## CuPtPdSc [F-43m]
r2SCAN results
nearest neighbours (Pd–Cu): 2.71 Å
nearest neighbours (Sc–Pd): 2.71 Å
nearest neighbours (Sc–Pt): 2.71 Å

## Ta₅Y₁₁O₂₈ [Pm]
r2SCAN results
cohesive energy with spin-orbit coupling: 7.30 eV/atom

## RbTlH2Cl4 [I422]
r2SCAN+rVV10 shifted to the HSE06 gap results
onset of direct absorption at 1 per μm: 5.29 eV
calculated onset above band gap: 0.19 eV
onset of direct absorption at 10 per μm: 5.59 eV
direct absorption at 589 nm: 0.00 per μm
efficiency of an ideal solar cell 0.5 μm thick by direct absorption: 0.0 %

## BaInNpBr6 [P-31c]
r2SCAN+U results
electrons per atom (filled shells, Ba 5p): 6.0
band centre from the valence band top (filled shells, Ba 5p): -12.51 eV
electrons per atom (filled shells, In 5s): 2.0
band centre from the valence band top (filled shells, In 5s): -2.51 eV
electrons per atom (filled shells, In 5p): 0.7
electrons per atom (filled shells, Np 6d): 1.7

## Ta6S [P-1]
r2SCAN results
elastic constant (C24): -4.5 GPa
elastic constant (C25): 14.9 GPa
elastic constant (C26): -8.0 GPa
elastic constant (C34): 5.5 GPa
elastic constant (C35): -22.1 GPa
elastic constant (C36): 6.3 GPa

## Ta6Nb3Au [P21/m]
r2SCAN results
electrons per atom (filled shells, Ta 5d): 4.0
band centre from the Fermi level (filled shells, Ta 5d): -1.79 eV
electrons per atom (filled shells, Nb 4d): 4.3
band centre from the Fermi level (filled shells, Nb 4d): -1.80 eV
electrons per atom (filled shells, Au 5d): 9.4
band centre from the Fermi level (filled shells, Au 5d): -5.72 eV

## Ga₃NiSc [Pnma]
r2SCAN results
volume: 15.8 Å³/atom

## AgRaLiAs₂ [I-4m2]
r2SCAN results
nearest neighbours (As–As): 2.58 Å
nearest neighbours (Ag–As): 2.73 Å
nearest neighbours (Li–As): 2.73 Å
nearest neighbours (Ra–As): 3.55 Å

## YBa₂PoO₆ [R-3]
r2SCAN results
magnetisation: 0.054 T
spin polarisation at Fermi level: 15 %

## C₉H₁₂ClN₃O₃Zn [P-1]
r2SCAN with spin–orbit coupling results
valence spin splitting: 0.00 meV
valence spin splitting coefficient α: 0.00 eV Å
conduction spin splitting: 0.00 meV
conduction spin splitting coefficient α: 0.00 eV Å

## Al₂ZnAu₂ [Pmmn]
r2SCAN results
mean Bader charge (Au): -2.09 e
mean Bader charge (Zn): 0.48 e
mean Bader charge (Al): 1.85 e

## BiRh₃Te [Pmc2₁]
HSE06 results
calculated band gap: 0.00 eV

## Os₃UCe₂ [R-3m]
r2SCAN results
interband ε2 (0.5 eV): 69
interband ε2 (0.75 eV): 61
interband ε2 (1 eV): 53
interband ε2 (1.25 eV): 41
interband ε2 (1.5 eV): 34
interband ε2 (2 eV): 29

## Zn₃IrBa [Pm-3m]
r2SCAN results
reflectance (450 nm): 37 %
reflectance (550 nm): 30 %
reflectance (633 nm): 23 %
reflectance (650 nm): 21 %

## SnY₆Te₅ [C2/m]
r2SCAN+rVV10 results
plasma frequency: 4.25 eV
rms Fermi velocity: 6.57 ×10⁵ m/s
resistivity times mean free path: 18.8 ×10⁻¹⁶ Ω m²
lowest plasma frequency: 3.98 eV
highest plasma frequency: 4.41 eV
resistivity times mean free path along best axis: 17.4 ×10⁻¹⁶ Ω m²

## Sn₂AuCuBa [I-4m2]
r2SCAN results
states at Fermi level with spin-orbit coupling: 0.36 per eV per atom

## CuY₂Si₃ [P6/mmm]
r2SCAN results
electrons per atom (filled shells, Y 4d): 2.3
band centre from the Fermi level (filled shells, Y 4d): -2.58 eV
electrons per atom (filled shells, Cu 3d): 9.7
band centre from the Fermi level (filled shells, Cu 3d): -4.12 eV
electrons per atom (filled shells, Si 3p): 3.1
band centre from the Fermi level (filled shells, Si 3p): -3.81 eV

## TiInCuS₃ [P2₁/m]
r2SCAN results
electron density of states mass: 1.5 m_e
effective density of conduction states at 300 K: 4.8e+19 per cm³
distance to the next conduction band: 0.10 eV
hole mass: 0.62 m_e
hole density of states mass: 0.89 m_e
effective density of valence states at 300 K: 2.1e+19 per cm³

## Zn₂Pd₆Ni [P4₂/mnm]
r2SCAN results
states at the Fermi level per eV per atom of its element (Ni 3d): 0.93
states at the Fermi level per eV per atom of its element (Pd 4d): 0.28
states at the Fermi level per eV per atom of its element (Zn 3d): 0.006

## Na3PmTb2Te6 [C2/m]
r2SCAN+rVV10 results
mean electron effective mass: 0.44 m_e

## CoRb₂F₄ [I4/mmm]
r2SCAN+U shifted to the HSE06 gap results
onset of direct absorption at 1 per μm: 6.39 eV
calculated onset above band gap: 1.31 eV
onset of direct absorption at 10 per μm: 7.13 eV
direct absorption at 589 nm: 0.00 per μm
efficiency of an ideal solar cell 0.5 μm thick by direct absorption: 0.0 %

## Sr₃LiSbO₆ [R-3c]
r2SCAN shifted to the HSE06 gap results
refractive index at long wavelengths: 1.81
electronic permittivity: 3.29
refractive index at 589 nm: 1.84
birefringence at long wavelengths: 0.001
birefringence at 589 nm: 0.001
Abbe number: 47

## C₅H₁₃ClN₂O₂S [P2₁/m]
r2SCAN+rVV10 results
hole mass (at 8° from [10−1]): 2.0 m_e
hole mass (at 8° from [101]): 4.9 m_e

## BiEuO₂I [P2₁/m]
r2SCAN shifted to the HSE06 gap results
calculated onset above band gap: 0.00 eV
onset of direct absorption at 10 per μm: 1.85 eV
direct absorption at 589 nm: 17 per μm
efficiency of an ideal solar cell 0.5 μm thick by direct absorption: 29.1 %